We ran r2SCAN meta-GGA on La₄Pt₂Au₃ [P-3m1, No. 164] and found that its principal component of the electric field gradient at the platinum site is -12.1 ×10²¹ V/m² and its electric field gradient asymmetry η at the platinum nucleus is 0.00.
We ran r2SCAN meta-GGA on Rb₂Hg₂IrO₆ [P-1, No. 2] and found that its principal component of the electric field gradient at the mercury site is -57.3 ×10²¹ V/m² and its electric field gradient asymmetry η at the mercury nucleus is 0.24.
When Cu2HgBr6 [C2/c] is calculated with r2SCAN+U+rVV10, the principal component of the electric field gradient at the mercury site is -15.9 ×10²¹ V/m² and the electric field gradient asymmetry η at the mercury nucleus is 0.01.
When Cs₄AgAuSb₂ [C2/m, No. 12] is calculated with r2SCAN+rVV10, the principal component of the electric field gradient at the gold site is -49.6 ×10²¹ V/m², the electric field gradient asymmetry η at the gold nucleus is 0.08, the absolute value of eQV_zz/h at the gold nucleus is 656 MHz and the highest nuclear quadrupole resonance frequency of gold is 328 MHz.
We ran r2SCAN meta-GGA on Pd₃Au₂Zn [Cmmm, No. 65] and found that its principal component of the electric field gradient at the gold site is -2.30 ×10²¹ V/m², its electric field gradient asymmetry η at the gold nucleus is 0.85, its absolute value of eQV_zz/h at the gold nucleus is 30.4 MHz and its highest nuclear quadrupole resonance frequency of gold is 16.9 MHz.
We ran r2SCAN meta-GGA on Sc₅AuSb₂ [Pbam, No. 55] and found that its principal component of the electric field gradient at the gold site is 15.9 ×10²¹ V/m², its electric field gradient asymmetry η at the gold nucleus is 0.37, its absolute value of eQV_zz/h at the gold nucleus is 210 MHz and its highest nuclear quadrupole resonance frequency of gold is 107 MHz.
We ran r2SCAN+rVV10 on YAuTe2 [Cc] and found that its principal component of the electric field gradient at the gold site is 39.9 ×10²¹ V/m², its electric field gradient asymmetry η at the gold nucleus is 0.34, its absolute value of eQV_zz/h at the gold nucleus is 527 MHz and its highest nuclear quadrupole resonance frequency of gold is 269 MHz.
When Rh2PtSn4 [C2/m] is calculated with r2SCAN meta-GGA, the principal component of the electric field gradient at the platinum site is -18.2 ×10²¹ V/m² and the electric field gradient asymmetry η at the platinum nucleus is 0.85.
We ran r2SCAN meta-GGA on Ni₂PdPt [P4/mmm, No. 123] and found that its principal component of the electric field gradient at the platinum site is 3.02 ×10²¹ V/m² and its electric field gradient asymmetry η at the platinum nucleus is 0.00.
We ran r2SCAN meta-GGA on Ca₂Pd₃AuSn₄ [P-4m2, No. 115] and found that its principal component of the electric field gradient at the gold site is 3.28 ×10²¹ V/m² and its electric field gradient asymmetry η at the gold nucleus is 0.00.
We ran r2SCAN meta-GGA on Rh2IrZn5 [I4/mmm] and found that its principal component of the electric field gradient at the iridium site is 18.5 ×10²¹ V/m², its electric field gradient asymmetry η at the iridium nucleus is 0.00, its absolute value of eQV_zz/h at the iridium nucleus is 365 MHz and its highest nuclear quadrupole resonance frequency of iridium is 183 MHz.
When La7Pt2Au2 [Imm2] is calculated with r2SCAN meta-GGA, the principal component of the electric field gradient at the gold site is -20.9 ×10²¹ V/m², the electric field gradient asymmetry η at the gold nucleus is 0.35, the absolute value of eQV_zz/h at the gold nucleus is 277 MHz and the highest nuclear quadrupole resonance frequency of gold is 141 MHz.
We ran r2SCAN meta-GGA on Ca₃IrO₆ [P2₁/c, No. 14] and found that its principal component of the electric field gradient at the iridium site is -3.45 ×10²¹ V/m², its electric field gradient asymmetry η at the iridium nucleus is 0.65, its absolute value of eQV_zz/h at the iridium nucleus is 68.0 MHz and its highest nuclear quadrupole resonance frequency of iridium is 36.4 MHz.
When SrRhPtGa₂ [P4/nmm, No. 129] is calculated with r2SCAN meta-GGA, the principal component of the electric field gradient at the platinum site is -8.34 ×10²¹ V/m² and the electric field gradient asymmetry η at the platinum nucleus is 0.00.
When Ca₂AuZn₇ [P-4m2, No. 115] is calculated with r2SCAN meta-GGA, the principal component of the electric field gradient at the gold site is -5.85 ×10²¹ V/m² and the electric field gradient asymmetry η at the gold nucleus is 0.00.
We ran r2SCAN meta-GGA on HfPtGa₂ [Cmcm, No. 63] and found that its principal component of the electric field gradient at the hafnium site is -12.0 ×10²¹ V/m², its electric field gradient asymmetry η at the hafnium nucleus is 0.60, its absolute value of eQV_zz/h at the hafnium nucleus is 975 MHz, its highest nuclear quadrupole resonance frequency of hafnium is 201 MHz, its principal component of the electric field gradient at the platinum site is 15.1 ×10²¹ V/m² and its electric field gradient asymmetry η at the platinum nucleus is 0.24.
We ran r2SCAN meta-GGA on SrIr₃Si₇ [R-3c, No. 167] and found that its principal component of the electric field gradient at the iridium site is 5.96 ×10²¹ V/m² and its electric field gradient asymmetry η at the iridium nucleus is 0.88.
When ScZrAu₂Zn₂ [P-3m1, No. 164] is calculated with r2SCAN meta-GGA, the principal component of the electric field gradient at the gold site is 37.8 ×10²¹ V/m², the electric field gradient asymmetry η at the gold nucleus is 0.00, the absolute value of eQV_zz/h at the gold nucleus is 499 MHz and the highest nuclear quadrupole resonance frequency of gold is 250 MHz.
When Mg₄Ag₅Au [C2/m, No. 12] is calculated with r2SCAN meta-GGA, the principal component of the electric field gradient at the gold site is -9.48 ×10²¹ V/m², the electric field gradient asymmetry η at the gold nucleus is 0.19, the absolute value of eQV_zz/h at the gold nucleus is 125 MHz and the highest nuclear quadrupole resonance frequency of gold is 63.1 MHz.
We ran r2SCAN+rVV10 on HgAu₂Te₂ [C2/m, No. 12] and found that its principal component of the electric field gradient at the mercury site is -45.1 ×10²¹ V/m², its electric field gradient asymmetry η at the mercury nucleus is 0.29, its absolute value of eQV_zz/h at the mercury nucleus is 422 MHz, its highest nuclear quadrupole resonance frequency of mercury is 214 MHz, its principal component of the electric field gradient at the gold site is -45.9 ×10²¹ V/m² and its electric field gradient asymmetry η at the gold nucleus is 0.18.
We ran r2SCAN meta-GGA on CaYIrGe2 [C2/m] and found that its principal component of the electric field gradient at the iridium site is 20.7 ×10²¹ V/m², its electric field gradient asymmetry η at the iridium nucleus is 0.49, its absolute value of eQV_zz/h at the iridium nucleus is 409 MHz and its highest nuclear quadrupole resonance frequency of iridium is 212 MHz.
We ran r2SCAN meta-GGA on ScAuIn [P6₃/mmc, No. 194] and found that its principal component of the electric field gradient at the gold site is -6.31 ×10²¹ V/m² and its electric field gradient asymmetry η at the gold nucleus is 0.00.
When BaIrZn3 [Imma] is calculated with r2SCAN meta-GGA, the principal component of the electric field gradient at the iridium site is 5.78 ×10²¹ V/m² and the electric field gradient asymmetry η at the iridium nucleus is 0.86.
When Ta7Ir6B8 [P6/m] is calculated with r2SCAN meta-GGA, the principal component of the electric field gradient at the iridium site is -5.86 ×10²¹ V/m², the electric field gradient asymmetry η at the iridium nucleus is 0.70, the absolute value of eQV_zz/h at the iridium nucleus is 116 MHz and the highest nuclear quadrupole resonance frequency of iridium is 62.4 MHz.
We ran r2SCAN meta-GGA on Fe₆IrPt [P4/mmm, No. 123] and found that its principal component of the electric field gradient at the iridium site is 6.13 ×10²¹ V/m², its electric field gradient asymmetry η at the iridium nucleus is 0.00, its absolute value of eQV_zz/h at the iridium nucleus is 121 MHz, its highest nuclear quadrupole resonance frequency of iridium is 60.5 MHz, its principal component of the electric field gradient at the platinum site is 11.1 ×10²¹ V/m² and its electric field gradient asymmetry η at the platinum nucleus is 0.00.
When CaIr(BO₃)₂ [R-3, No. 148] is calculated with r2SCAN meta-GGA, the principal component of the electric field gradient at the iridium site is 39.8 ×10²¹ V/m² and the electric field gradient asymmetry η at the iridium nucleus is 0.13.
When IrSbBr6 [C2] is calculated with r2SCAN+rVV10, the principal component of the electric field gradient at the iridium site is 1.76 ×10²¹ V/m², the electric field gradient asymmetry η at the iridium nucleus is 0.75, the absolute value of eQV_zz/h at the iridium nucleus is 34.7 MHz and the highest nuclear quadrupole resonance frequency of iridium is 18.9 MHz.
When Hg6Si2O7 [C2/m] is calculated with r2SCAN meta-GGA, the principal component of the electric field gradient at the silicon site is 1.45 ×10²¹ V/m².
We ran r2SCAN meta-GGA on NbRhPtZn [I-4m2] and found that its principal component of the electric field gradient at the platinum site is -3.10 ×10²¹ V/m² and its electric field gradient asymmetry η at the platinum nucleus is 0.00.
When BaHg₄F₁₂ [Im-3m, No. 229] is calculated with r2SCAN meta-GGA, the principal component of the electric field gradient at the mercury site is -8.89 ×10²¹ V/m², the electric field gradient asymmetry η at the mercury nucleus is 0.00, the absolute value of eQV_zz/h at the mercury nucleus is 83.2 MHz and the highest nuclear quadrupole resonance frequency of mercury is 41.6 MHz.
When ScIr₂Ga₇ [I4/mmm, No. 139] is calculated with r2SCAN meta-GGA, the principal component of the electric field gradient at the iridium site is -7.12 ×10²¹ V/m² and the electric field gradient asymmetry η at the iridium nucleus is 0.00.
We ran r2SCAN meta-GGA on VCrIrPt [Pmmm, No. 47] and found that its principal component of the electric field gradient at the iridium site is 5.98 ×10²¹ V/m², its electric field gradient asymmetry η at the iridium nucleus is 0.95, its absolute value of eQV_zz/h at the iridium nucleus is 118 MHz and its highest nuclear quadrupole resonance frequency of iridium is 67.2 MHz.